Calculated properties

Crystal  Space group  Theory  Computed band gap [eV]  observed
YGa4AlAs6  P3m1  HSE06  1.3  -
rutile germanium dioxide  P4₂/mnm  TPSSh  3.0  band gap = 4.68 eV (rutile)